Relaxed structures from a DFT study of the reaction O-H* + Al(iBu)3 → O-Al(iBu)2* + isobutane (first ligand exchange) on α-cristobalite SiO2(101) with 4.9 single silanols per nm²

They can include metastable forms, forms that only their symmetry keeps from distorting, and reference structures, such as a clean host or a free molecule. Many lattices were held, and may come from another functional. Learned potentials proposed many of the starting structures, and made any amorphous part.

A slab (1 Al, 8 C, 33 H, 64 O and 32 Si atoms), relaxed in r2SCAN+rVV10 with the first 40 atoms held:
138
Lattice="12.8567 0 0 -2.0524 12.6918 0 0 0 27.5" pbc="T T F"
H 7.08 2.814 6
H 3.353 5.987 6
H -0.375 9.16 6
H 8.755 12.333 6
H 1.73 0.184 6.474
H 10.859 3.357 6.474
H 7.132 6.53 6.474
H 3.405 9.703 6.474
O 5.86 1.102 7.332
O 2.133 4.275 7.332
O 11.262 7.448 7.332
O 7.535 10.621 7.332
Si 6.589 2.542 7.355
Si 2.862 5.715 7.355
Si -0.866 8.888 7.355
Si 8.264 12.061 7.355
Si 2.254 0.295 7.843
O 9.267 0.518 7.773
Si 11.383 3.467 7.843
O 5.539 3.691 7.773
Si 7.656 6.64 7.843
O 1.812 6.864 7.773
Si 3.929 9.813 7.843
O 10.941 10.037 7.773
O 0 2.816 7.898
O 9.129 5.989 7.898
O 5.402 9.162 7.898
O 1.675 12.335 7.898
Si 5.232 0.017 8.345
O 2.383 1.84 8.29
Si 1.505 3.19 8.345
O 11.512 5.013 8.29
Si 10.634 6.363 8.345
O 7.785 8.186 8.29
Si 6.907 9.536 8.345
O 4.058 11.358 8.29
O 7.806 2.577 8.414
O 4.078 5.75 8.414
O 0.351 8.923 8.414
O 9.481 12.096 8.414
Si 1.65 8.064 8.85
Si 9.105 1.718 8.857
O 10.407 2.674 8.868
Si 5.379 4.895 8.856
O 6.682 5.849 8.865
O 2.953 9.021 8.864
Si 10.783 11.237 8.858
O -0.777 12.199 8.863
O 5.215 0.667 9.827
O 1.504 3.842 9.817
O 10.639 7.001 9.827
O 6.96 10.196 9.811
O 1.459 7.452 10.33
O 8.908 1.144 10.362
O 5.193 4.351 10.369
O 10.616 10.654 10.357
O 0.018 2.21 11.248
O 5.447 8.533 11.166
Si 6.248 9.938 11.222
Si 4.519 0.461 11.27
Si 0.809 3.626 11.251
O 9.182 5.354 11.269
Si 9.96 6.777 11.269
O 1.647 11.764 11.261
O 5.214 11.15 11.51
O 3.566 1.712 11.631
O -0.204 4.844 11.57
O 8.94 7.991 11.589
Si 9.364 1.351 11.906
Si 5.643 4.588 11.91
Si 1.913 7.731 11.861
Si 11.066 10.889 11.902
O 3.39 7.134 12.144
O 2.033 9.307 12.143
O 10.837 0.766 12.18
O 7.103 3.969 12.193
O -0.334 10.289 12.222
O -1.697 12.466 12.235
O 9.443 2.914 12.292
O 5.771 6.158 12.282
Si 4.932 7.533 12.345
O 5.72 0.451 12.375
Si 12.391 1.151 12.389
O 1.968 3.674 12.375
Si 8.659 4.32 12.413
O 11.116 6.821 12.403
O 7.374 9.971 12.382
Si 1.228 10.689 12.426
Si -0.41 5.959 12.733
Si 8.71 9.118 12.735
Si 4.973 12.256 12.653
O 8.308 0.521 12.839
Si 3.296 2.842 12.768
O 0.861 6.954 12.816
O 9.972 10.121 12.825
O 4.572 3.834 12.858
O 5.189 8.319 13.762
O 1.633 11.288 13.838
O -0.211 1.821 13.851
O 8.916 4.995 13.874
H 4.93 10.452 14.041
O 4.58 11.366 14.025
H 6.082 8.22 14.129
H 0.701 1.785 14.176
O 2.892 2.195 14.198
H 9.83 4.965 14.193
O -0.748 5.233 14.153
O 8.337 8.406 14.152
H -0.31 4.397 14.349
H 8.764 7.568 14.365
H 2.495 8.37 14.58
H 3.547 1.717 14.726
Al 2.869 11.375 15.079
H 5.28 1.222 15.164
H 0.44 9.542 15.391
H 0.28 7.784 15.538
C 2.336 8.488 15.661
C 4.97 0.469 15.914
C 0.837 8.655 15.896
H 7.672 1.034 15.997
H 2.277 6.332 15.974
H 3.894 7.043 16.124
C 3.115 9.73 16.133
H 3.936 0.718 16.212
H 4.188 9.482 16.172
C 2.832 7.208 16.329
H 5.437 12.041 16.508
C 7.332 0.387 16.816
H 6.032 2.821 16.996
H 0.633 8.762 16.968
C 5.868 0.667 17.147
H 2.849 9.928 17.185
H 2.704 7.27 17.415
H 7.976 0.578 17.679
C 5.717 2.07 17.73
H 3.501 12.637 17.915
H 4.676 2.279 17.994
H 6.328 2.203 18.628

A slab (1 Al, 8 C, 33 H, 64 O and 32 Si atoms), relaxed in r2SCAN+rVV10 with the first 40 atoms held:
138
Lattice="12.8567 0 0 -2.0524 12.6918 0 0 0 27.5" pbc="T T F"
H 7.08 2.814 6
H 3.353 5.987 6
H -0.375 9.16 6
H 8.755 12.333 6
H 1.73 0.184 6.474
H 10.859 3.357 6.474
H 7.132 6.53 6.474
H 3.405 9.703 6.474
O 5.86 1.102 7.332
O 2.133 4.275 7.332
O 11.262 7.448 7.332
O 7.535 10.621 7.332
Si 6.589 2.542 7.355
Si 2.862 5.715 7.355
Si -0.866 8.888 7.355
Si 8.264 12.061 7.355
Si 2.254 0.295 7.843
O 9.267 0.518 7.773
Si 11.383 3.467 7.843
O 5.539 3.691 7.773
Si 7.656 6.64 7.843
O 1.812 6.864 7.773
Si 3.929 9.813 7.843
O 10.941 10.037 7.773
O 0 2.816 7.898
O 9.129 5.989 7.898
O 5.402 9.162 7.898
O 1.675 12.335 7.898
Si 5.232 0.017 8.345
O 2.383 1.84 8.29
Si 1.505 3.19 8.345
O 11.512 5.013 8.29
Si 10.634 6.363 8.345
O 7.785 8.186 8.29
Si 6.907 9.536 8.345
O 4.058 11.358 8.29
O 7.806 2.577 8.414
O 4.078 5.75 8.414
O 0.351 8.923 8.414
O 9.481 12.096 8.414
Si 9.105 1.718 8.856
O 10.407 2.674 8.867
Si 5.378 4.894 8.855
O 6.681 5.849 8.865
Si 1.651 8.064 8.851
O 2.953 9.021 8.864
Si 10.783 11.237 8.858
O -0.776 12.199 8.863
O 5.226 0.661 9.827
O 1.506 3.844 9.817
O 10.641 7.005 9.825
O 6.941 10.199 9.812
O 1.46 7.46 10.335
O 8.912 1.147 10.361
O 5.192 4.338 10.362
O 10.618 10.656 10.358
O 0.023 2.212 11.247
O 5.438 8.541 11.179
Si 6.239 9.946 11.232
Si 4.522 0.461 11.264
Si 0.811 3.629 11.251
O 9.172 5.366 11.259
Si 9.958 6.785 11.264
O 1.655 11.761 11.268
O 5.209 11.158 11.543
O 3.562 1.715 11.593
O -0.204 4.846 11.567
O 8.942 8.002 11.58
Si 9.37 1.367 11.903
Si 5.643 4.578 11.902
Si 1.912 7.732 11.868
Si 11.066 10.892 11.903
O 3.388 7.132 12.15
O 10.839 0.775 12.182
O 7.105 3.963 12.185
O 2.031 9.307 12.161
O -0.333 10.294 12.226
O -1.696 12.47 12.235
O 9.457 2.932 12.278
O 5.769 6.149 12.26
Si 4.933 7.525 12.349
O 5.713 0.469 12.379
Si 12.394 1.157 12.389
O 1.971 3.677 12.375
Si 8.657 4.329 12.404
O 11.112 6.822 12.399
O 7.375 9.977 12.382
Si 1.228 10.691 12.436
Si 3.297 2.83 12.744
Si -0.416 5.958 12.731
Si 8.71 9.122 12.732
Si 4.972 12.286 12.667
O 8.308 0.551 12.837
O 0.856 6.952 12.818
O 9.972 10.125 12.827
O 4.572 3.821 12.85
O -0.204 1.829 13.849
O 5.202 8.282 13.775
O 1.626 11.3 13.849
O 8.912 5.008 13.863
O -0.76 5.227 14.146
H 6.101 8.19 14.128
O 8.339 8.401 14.145
H 4.974 10.552 14.136
O 4.589 11.447 14.071
H 0.712 1.793 14.168
O 2.895 2.14 14.156
H 9.824 4.972 14.188
H -0.335 4.382 14.335
H 8.761 7.558 14.349
H 3.502 1.526 14.589
H 2.485 8.33 14.572
Al 2.853 11.377 15.104
H 5.207 1.254 15.315
H 0.478 9.516 15.467
H 0.316 7.762 15.653
C 2.38 8.457 15.657
C 4.982 0.431 16.019
H 2.332 6.302 15.989
C 0.896 8.636 15.967
H 4.26 9.451 16.02
H 3.955 7.011 16.063
C 3.187 9.696 16.078
C 2.903 7.18 16.312
H 2.871 0.82 16.377
H 5.894 0.398 16.639
H 4.084 2.981 16.702
C 3.815 0.833 16.945
H 0.749 8.762 17.047
H 3.015 9.871 17.152
H 2.824 7.252 17.403
C 3.999 2.242 17.504
H 1.354 11.518 17.708
H 4.915 2.292 18.103
H 3.162 2.534 18.146
C 1.597 12.517 18.081
H 2.523 12.439 18.662
H 2.85 0.129 18.764

A slab (1 Al, 8 C, 33 H, 64 O and 32 Si atoms), relaxed in r2SCAN+rVV10 with the first 40 atoms held:
138
Lattice="12.8567 0 0 -2.0524 12.6918 0 0 0 27.5" pbc="T T F"
H 7.08 2.814 6
H 3.353 5.987 6
H -0.375 9.16 6
H 8.755 12.333 6
H 1.73 0.184 6.474
H 10.859 3.357 6.474
H 7.132 6.53 6.474
H 3.405 9.703 6.474
O 5.86 1.102 7.332
O 2.133 4.275 7.332
O 11.262 7.448 7.332
O 7.535 10.621 7.332
Si 6.589 2.542 7.355
Si 2.862 5.715 7.355
Si -0.866 8.888 7.355
Si 8.264 12.061 7.355
Si 2.254 0.295 7.843
O 9.267 0.518 7.773
Si 11.383 3.467 7.843
O 5.539 3.691 7.773
Si 7.656 6.64 7.843
O 1.812 6.864 7.773
Si 3.929 9.813 7.843
O 10.941 10.037 7.773
O 0 2.816 7.898
O 9.129 5.989 7.898
O 5.402 9.162 7.898
O 1.675 12.335 7.898
Si 5.232 0.017 8.345
O 2.383 1.84 8.29
Si 1.505 3.19 8.345
O 11.512 5.013 8.29
Si 10.634 6.363 8.345
O 7.785 8.186 8.29
Si 6.907 9.536 8.345
O 4.058 11.358 8.29
O 7.806 2.577 8.414
O 4.078 5.75 8.414
O 0.351 8.923 8.414
O 9.481 12.096 8.414
Si 9.104 1.717 8.858
O 10.407 2.673 8.867
Si 5.379 4.894 8.855
O 6.682 5.848 8.865
Si 1.651 8.065 8.853
O 2.954 9.02 8.864
Si 10.782 11.237 8.857
O -0.777 12.198 8.863
O 5.218 0.669 9.825
O 1.504 3.842 9.816
O 10.64 6.999 9.827
O 6.961 10.195 9.811
O 1.461 7.474 10.343
O 8.905 1.143 10.363
O 5.191 4.346 10.366
O 10.609 10.655 10.355
O 0.021 2.203 11.243
Si 0.81 3.619 11.249
O 5.458 8.519 11.161
Si 6.253 9.928 11.223
O 1.666 11.738 11.238
Si 4.522 0.445 11.266
O 9.193 5.342 11.268
Si 9.966 6.77 11.27
O 5.212 11.133 11.516
O 3.558 1.686 11.633
O -0.204 4.837 11.568
O 8.941 7.979 11.592
Si 9.362 1.343 11.908
Si 5.643 4.575 11.906
Si 1.915 7.732 11.879
Si 11.064 10.885 11.899
O 3.394 7.135 12.149
O 10.837 0.76 12.176
O 7.106 3.961 12.183
O 2.032 9.301 12.206
O -0.333 10.285 12.204
O -1.698 12.461 12.239
O 9.442 2.904 12.302
O 5.769 6.144 12.284
Si 4.94 7.524 12.342
O 5.722 0.439 12.371
Si 12.39 1.148 12.386
O 1.972 3.666 12.369
Si 8.66 4.313 12.413
O 11.124 6.818 12.401
O 7.38 9.962 12.38
Si 1.224 10.694 12.424
Si -0.409 5.947 12.735
Si 8.714 9.108 12.736
Si 4.972 12.242 12.656
O 8.308 0.507 12.839
Si 3.294 2.825 12.764
O 0.867 6.936 12.824
O 9.977 10.11 12.825
O 4.575 3.811 12.851
O -0.214 1.826 13.845
O 5.205 8.314 13.755
O 1.605 11.349 13.819
O 8.91 4.994 13.872
H 4.915 10.436 14.039
O 4.571 11.354 14.029
O -0.757 5.211 14.146
H 6.096 8.212 14.127
H 0.699 1.79 14.171
O 2.881 2.187 14.195
H 9.824 4.965 14.193
O 8.342 8.396 14.154
H -0.347 4.356 14.323
H 8.755 7.548 14.356
H 3.522 1.675 14.708
H 5.244 1.162 15.114
Al 2.846 11.357 15.062
H 3.22 8.827 15.344
H 0.894 7.971 15.448
H 0.317 9.639 15.356
C 4.955 0.451 15.91
H 7.667 0.95 15.911
C 0.627 8.849 16.047
C 3.024 9.662 16.035
H 3.922 0.704 16.208
H 5.415 12.029 16.614
H -0.237 8.583 16.663
H 3.923 9.711 16.671
C 7.327 0.409 16.8
C 1.814 9.276 16.91
C 5.867 0.718 17.121
H 5.807 1.786 17.377
H 2.505 7.274 17.353
H 1.5 10.151 17.501
H 7.981 0.686 17.632
C 2.169 8.165 17.896
H 3.425 11.545 18.164
C 3.354 12.623 18.344
H 1.311 7.881 18.514
H 4.367 0.159 18.595
H 2.98 8.474 18.563
H 6.022 0.164 19.218

A slab (1 Al, 8 C, 33 H, 64 O and 32 Si atoms), relaxed in r2SCAN+rVV10 with the first 40 atoms held:
138
Lattice="12.8567 0 0 -2.0524 12.6918 0 0 0 27.5" pbc="T T F"
H 7.08 2.814 6
H 3.353 5.987 6
H -0.375 9.16 6
H 8.755 12.333 6
H 1.73 0.184 6.474
H 10.859 3.357 6.474
H 7.132 6.53 6.474
H 3.405 9.703 6.474
O 5.86 1.102 7.332
O 2.133 4.275 7.332
O 11.262 7.448 7.332
O 7.535 10.621 7.332
Si 6.589 2.542 7.355
Si 2.862 5.715 7.355
Si -0.866 8.888 7.355
Si 8.264 12.061 7.355
Si 2.254 0.294 7.843
O 9.266 0.518 7.774
Si 11.383 3.467 7.843
O 5.539 3.691 7.774
Si 7.656 6.64 7.843
O 1.812 6.864 7.774
Si 3.929 9.813 7.843
O 10.942 10.037 7.774
O 0 2.816 7.898
O 9.129 5.989 7.898
O 5.402 9.162 7.898
O 1.675 12.335 7.898
Si 5.232 0.017 8.345
O 2.383 1.84 8.29
Si 1.505 3.19 8.345
O 11.512 5.013 8.29
Si 10.634 6.363 8.345
O 7.785 8.186 8.29
Si 6.907 9.536 8.345
O 4.058 11.358 8.29
O 7.806 2.577 8.414
O 4.078 5.75 8.414
O 0.351 8.923 8.414
O 9.48 12.096 8.414
Si 9.105 1.718 8.858
O 10.407 2.674 8.869
Si 5.378 4.895 8.858
O 6.682 5.848 8.866
Si 1.651 8.064 8.851
O 2.954 9.021 8.865
Si 10.783 11.237 8.858
O -0.777 12.2 8.863
O 5.21 0.675 9.823
O 1.502 3.848 9.814
O 10.637 6.998 9.829
O 6.967 10.192 9.812
O 1.46 7.462 10.335
O 8.909 1.142 10.362
O 5.192 4.355 10.373
O 10.619 10.654 10.357
O 0.016 2.22 11.248
Si 0.805 3.635 11.247
O 5.455 8.526 11.17
Si 6.255 9.932 11.222
Si 4.521 0.462 11.268
O 9.175 5.358 11.277
Si 9.959 6.78 11.273
O 1.65 11.764 11.254
O 5.218 11.143 11.503
O 3.566 1.707 11.645
O -0.206 4.855 11.565
O 8.943 7.998 11.591
Si 9.367 1.352 11.905
Si 5.639 4.586 11.916
Si 1.912 7.74 11.867
Si 11.068 10.895 11.901
O 3.388 7.141 12.149
O 10.84 0.77 12.181
O 7.099 3.968 12.2
O 2.033 9.315 12.158
O -0.332 10.297 12.229
O -1.693 12.474 12.226
O 9.441 2.915 12.289
O 5.765 6.155 12.294
O 5.733 0.445 12.358
Si 12.393 1.158 12.387
O 1.968 3.686 12.365
Si 8.656 4.32 12.418
O 11.114 6.824 12.407
Si 4.932 7.533 12.351
O 7.376 9.971 12.386
Si 1.229 10.701 12.43
Si 4.982 12.25 12.646
Si -0.41 5.964 12.734
Si 8.716 9.124 12.739
O 8.315 0.517 12.837
Si 3.287 2.846 12.771
O 0.86 6.961 12.819
O 9.975 10.13 12.827
O 4.568 3.831 12.864
O 5.186 8.326 13.766
O 1.635 11.317 13.835
O -0.207 1.823 13.85
O 8.912 4.986 13.882
H 4.925 10.439 14.027
O 4.595 11.361 14.019
H 6.078 8.226 14.137
H 0.71 1.797 14.169
O 2.856 2.214 14.201
H 9.826 4.952 14.203
O -0.745 5.235 14.152
O 8.346 8.414 14.158
H -0.298 4.405 14.353
H 8.786 7.587 14.382
H 2.512 8.46 14.601
H 3.515 1.746 14.734
H 5.209 1.229 14.77
Al 2.882 11.447 15.064
H 0.422 9.596 15.381
H 0.291 7.833 15.505
H 6.726 2.92 15.602
C 5.158 0.616 15.687
C 2.33 8.573 15.679
C 0.823 8.711 15.884
H 7.289 0.541 16.01
H 2.312 6.415 15.98
H 3.907 7.162 16.176
C 3.072 9.83 16.172
H 4.278 0.962 16.259
H 4.145 9.598 16.272
C 2.837 7.302 16.353
C 6.408 0.967 16.514
C 6.615 2.479 16.598
H 0.597 8.802 16.953
H 5.752 2.954 17.078
H 7.506 2.734 17.181
H 2.747 10.04 17.203
H 2.681 7.356 17.437
C 6.33 0.357 17.909
H 4.177 11.961 17.871
H 5.46 0.751 18.448
H 7.22 0.594 18.499

A slab (1 Al, 8 C, 33 H, 64 O and 32 Si atoms), relaxed in r2SCAN+rVV10 with the first 40 atoms held:
138
Lattice="12.8567 0 0 -2.0524 12.6918 0 0 0 27.5" pbc="T T F"
H 7.08 2.814 6
H 3.353 5.987 6
H -0.375 9.16 6
H 8.755 12.333 6
H 1.73 0.184 6.474
H 10.859 3.357 6.474
H 7.132 6.53 6.474
H 3.405 9.703 6.474
O 5.86 1.102 7.332
O 2.133 4.275 7.332
O 11.262 7.448 7.332
O 7.535 10.621 7.332
Si 6.589 2.542 7.355
Si 2.862 5.715 7.355
Si -0.866 8.888 7.355
Si 8.264 12.061 7.355
Si 2.254 0.294 7.843
O 9.266 0.518 7.774
Si 11.383 3.467 7.843
O 5.539 3.691 7.774
Si 7.656 6.64 7.843
O 1.812 6.864 7.774
Si 3.929 9.813 7.843
O 10.942 10.037 7.774
O 0 2.816 7.898
O 9.129 5.989 7.898
O 5.402 9.162 7.898
O 1.675 12.335 7.898
Si 5.232 0.017 8.345
O 2.383 1.84 8.29
Si 1.505 3.19 8.345
O 11.512 5.013 8.29
Si 10.634 6.363 8.345
O 7.785 8.186 8.29
Si 6.907 9.536 8.345
O 4.058 11.358 8.29
O 7.806 2.577 8.414
O 4.078 5.75 8.414
O 0.351 8.923 8.414
O 9.48 12.096 8.414
Si 1.65 8.064 8.847
Si 10.783 11.241 8.849
Si 9.104 1.715 8.864
O 10.408 2.672 8.865
Si 5.377 4.893 8.854
O 6.681 5.847 8.866
O 2.95 9.024 8.868
O -0.771 12.196 8.867
O 5.217 0.672 9.82
O 1.525 3.855 9.81
O 10.629 7 9.83
O 6.964 10.174 9.818
O 1.443 7.476 10.339
O 8.918 1.139 10.365
O 5.17 4.328 10.353
O 10.629 10.666 10.353
O 0.066 2.199 11.222
Si 0.842 3.621 11.245
O 5.432 8.578 11.239
Si 4.616 0.491 11.299
O 9.222 5.362 11.321
Si 9.986 6.791 11.297
Si 6.268 9.97 11.253
O 1.786 11.749 11.354
O 5.275 11.214 11.507
O -0.176 4.828 11.577
O 8.978 8.008 11.632
O 3.586 1.679 11.656
Si 9.388 1.34 11.91
Si 5.671 4.561 11.879
Si 1.951 7.666 11.862
Si 11.074 10.911 11.888
O 10.879 0.755 12.138
O 7.127 3.913 12.097
O 3.424 7.062 12.078
O 5.812 6.13 12.235
O 2.073 9.248 12.218
O -0.307 10.291 12.19
O -1.636 12.479 12.243
O 9.492 2.909 12.274
O 5.81 0.514 12.374
Si 12.419 1.158 12.366
O 2.003 3.659 12.366
Si 8.663 4.291 12.412
O 11.18 6.835 12.39
Si 4.962 7.494 12.354
O 7.409 9.957 12.396
Si 1.254 10.617 12.35
Si -0.384 5.935 12.747
Si 5.025 12.242 12.744
Si 3.331 2.837 12.772
O 0.907 6.917 12.841
Si 8.756 9.138 12.785
O 10.017 10.157 12.836
O 8.371 0.526 12.876
O 4.612 3.817 12.855
O -0.2 1.847 13.826
O 5.245 8.089 13.838
O 8.776 4.905 13.906
O 1.561 11.202 13.904
H 5.077 9.028 14.002
O 4.62 11.378 14.029
H 0.715 1.847 14.148
O 2.926 2.202 14.21
H 9.656 5.114 14.244
O -0.706 5.206 14.162
H -0.429 4.287 14.267
O 8.633 8.499 14.261
H 7.846 7.975 14.447
H 0.906 10.875 14.544
H 3.601 1.801 14.776
Al 3.224 11.337 15.091
H 5.239 1.15 15.179
H 3.221 8.813 15.232
H 0.798 9.447 15.716
C 4.931 0.395 15.928
H 1.619 7.159 16.047
C 2.959 9.594 15.961
H 3.853 0.532 16.115
H 7.573 1.138 16.219
C 1.556 9.283 16.511
H 3.678 9.452 16.783
H 5.388 12.155 16.763
C 1.416 7.812 16.9
C 7.199 0.499 17.027
H 5.752 2.854 16.973
C 5.698 0.705 17.223
H 0.411 7.584 17.27
H 1.238 11.248 17.42
C 5.412 2.122 17.715
H 2.135 7.567 17.69
C 1.197 10.187 17.687
H 7.756 0.747 17.935
H 4.341 2.279 17.871
H 5.357 0.001 17.997
H 0.195 9.972 18.068
H 1.907 10.031 18.506
H 5.927 2.338 18.656
